DFT results

- a free-standing (010) film of 6 cation layers cut from antipolar orthorhombic (Pbca) Hf0.5Zr0.5O2, indexed on a 10.0 × 5.2 × 5.1 Å cell, Hf and Zr in alternate planes, with 2 × (O replaced by 2 F) on each face per 51 Å² cell: r2SCAN+rVV10 (remark: not checked against measurements) average metal–fluorine bond distance for F bonded to 2 cations on the side with the lower vacuum level 2.14 Å, mean net Bader charge of F with 2 nearest-neighbor cations at the face with the lower E_vac -0.74 e, average metal–oxygen bond distance for O bonded to 2 cations on the side with the lower vacuum level 1.96 Å, mean net Bader charge of O with 2 nearest-neighbor cations at the face with the lower E_vac -1.22 e, average metal–oxygen bond distance for O bonded to 3 cations on the side with the lower vacuum level 2.11 Å, mean net Bader charge of O with 3 nearest-neighbor cations at the face with the lower E_vac -1.34 e
- isolated slab with 6 metal-atom layers built from bulk ferroelectric Pca21 HfO2 in the (001) orientation, polar axis c, 1×2 cell, with 1 × (F⁻ added on the positive face and O replaced by F on the negative face) per 52 Å² cell: r2SCAN+rVV10 (remark: not checked against measurements) average bond length of 2-fold coordinated F at the negative polar surface 2.15 Å, Bader charge averaged over F atoms bound to 2 cations on the face with negative polarization charge -0.77 e